Simulation summary

Q: What does r2SCAN give for the (013) surface of CaLa3O4Se3 in Amm2?
A: The surface formation energy is 0.6 J/m^2.

Q: What does r2SCAN give for AlInO2 in Pna21?
A: The magnetization M is 0.0 Bohr magnetons per atom.

Q: What does r2SCAN+rVV10 give for the (111) surface plane of GaAg9Se6 in P213?
A: The surface formation energy is 0.6 J/m^2.

Q: What does r2SCAN+rVV10 give for OsRuHf2 in Fm-3m?
A: The calculated band gap is 0.0 eV.

Q: What does HSE06, as a correction to r2SCAN+rVV10 give for the (001) surface of Cu2MgGeSe4 in I-42m?
A: The ionization energy (HSE06) is 5.36 eV and the depth of the HSE06 conduction band edge below the vacuum level at the most stable surface is 4.10 eV.

Q: What does r2SCAN give for Al4CdSb4Te in R3m?
A: The elastic shear modulus is 28 GPa and the Young's modulus is 71 GPa.

Q: What does r2SCAN give for Al4Fe3Tc2 in P-3m1?
A: The lowest energy change on exchanging the positions of two dissimilar atoms is -0.24 eV.

Q: What does r2SCAN give for Al3Rh2La in Cmcm?
A: The magnetization M is 0.0 Bohr magnetons per atom.